DFT results

## Si3N4-covered Si(001), Si atom (bonded to 3 Si at 2.35 to 2.41 Å; 2.1 Å from the defect's centre; 5.1 Å into the Si from the interface) at a Si vacancy (charge -1; spin moment 1 μB; 3.8 Å into the Si from the interface) in a stack
r²SCAN ΔSCF on HSE06 geometries results
remark: atoms' shifts narrowly missed their lab check; one small model of the interface; the mean of any spin-split line; atoms move off their sites; the frozen core made Si's shifts 12% too large in test molecules
BE(Si 2p) − mean BE(Si 2p inside defect-free Si): -0.94 eV

## Al on the Si site of a Si dangling bond with back bonds to two C and one N, near the interface of nitrided SiO2 on (11-20) 4H-SiC, site 0.7 Å into 4H-SiC from slab interface 2
TASK results
remark: one site in one model; one charge is only metastable; the same calculation in HSE06 missed its lab check
+1/0 CTL referenced to the 4H-SiC VBM: -1.98 eV

## SiH3SiHSiH3 adsorbed on Ru/Si-terminated CsCl-type RuSi(110) precovered with 6.2 CO per nm², 0.97 nm² surface supercell
RPBE//rev-vdW-DF2 results
remark: the same calculation in rev-vdW-DF2 missed its lab check on clean surfaces; an adsorbed state may be short-lived; a bond is so stretched that an adsorbate may be little more than its pieces
ΔE_ads relative to the clean surface (positive = weaker adsorption): 2.35 eV

## MoSi2 (I4/mmm), Sb migration by the interstitial mechanism
r2SCAN results
magnetic moment of the antimony atom in the minimum-energy configuration: 0 Bohr magnetons
relaxation volume in the lowest-energy state: 28.6 Å³
d_min(Sb-Mo) in the lowest-energy configuration: 2.69 angstrom
d_min(Sb-Si) in the lowest-energy configuration: 2.74 angstrom

## bare rutile TiO2(110), ordered monolayer of the carboxylic acid C19H38O2 (R-COOH → RCOO* + H*, R = octadecyl, H* on a surface anion), 2.61 molecules/nm², 1 per cell
rev-vdW-DF2 results
remark: sensitive to the slab's thickness
total number of gauche linkages in the tails: 0 per cell
⟨N_bonds⟩ (molecule–surface): 2 per molecule
average adsorbate–substrate bond length d(O–Ti): 2.08 angstrom

## Ir (Fm-3m), cobalt on the iridium sublattice at the γus configuration for (111) slip by 1/6[11-2]
RPBE on r²SCAN geometries results
remark: not checked against measurements
segregation energy on the site near the fault that is lowest in r2SCAN but not in this method, negative if bound: -0.026 eV

## the reaction SiHCl3* → SiHCl2* + Cl* on Co/Si-terminated CoSi(100) precovered with 3.4 CO per nm², 1.17 nm² cell
RPBE//rev-vdW-DF2 results
remark: only an estimate, as no saddle converged; the clean surface's value is doubtful
transition-state destabilization relative to the clean surface, both energies referenced to the gas (positive = less stable): -0.06 eV

## gaseous Ni(iPr-dad)2, iPr-dad: 1,4-diisopropyl-1,4-diazabutadiene
ωB97M-V//PBE0-D3(BJ) results
remark: spin-contaminated
energy of the quintet relative to the broken-symmetry singlet: 48.2 kJ/mol

## amorphous HfO2 with 6.7 F per nm², with adsorbed GeH4, molecular adsorption, coverage 0.84 nm⁻²
r²SCAN+rVV10 results
remark: not checked against measurements; one small patch, and a learned potential made the glass; the surface is metastable, as it has a lower form
E_slab+ads − E_slab − E_ads,free: -0.49 eV

## SiO2 glass with six Si atoms per OH group (represented by Si36O75H6), reaction Si-O + CH3OH → Si-OCH3 + H-O of one molecule with one Si-O bond, a single 1.61 Å bond, picked for its low product energy, between the attacked Si (bound to 4 O) and the leaving O (bound to 2 Si, bond angle 141°)
r²SCAN+rVV10 results
remark: the glass is a bond-switching model
calculated supercell bandgap at the Γ point prior to insertion of the molecule: 6.12 eV
calculated Γ-point band gap of the supercell in the pre-reaction complex: 5.76 eV
calculated band gap Eg at Γ for the transition structure: 5.91 eV
calculated Γ-point band gap of the product supercell: 5.53 eV

## solid Al2Mg(acac)4(OiPr)4, molecular crystal, space group Ccce, 2 formula units per primitive cell
r²SCAN+rVV10//rev-vdW-DF2 results
remark: the same calculation in rev-vdW-DF2 missed its lab check on differences between like compounds
magnitude of the static lattice energy (vibrations neglected): 197.1 kJ mol⁻¹
ΔH_sub(298 K): 194.7 kJ mol⁻¹

## transition state of the gas-phase protolysis Pt(CH3)2CpCl + HCl → Pt(CH3)CpCl2 + CH4, S = 0 pathway, step 1 of 2
ωB97X-D3(BJ) results
absolute value of the imaginary frequency: 475 cm^-1
additional inter-reactant Pt–H bond distance: 1.96 angstrom
MBO of the extra Pt–H bond between the two reactants: 0.16
Hirshfeld fragment charge (first reactant): 0.47 e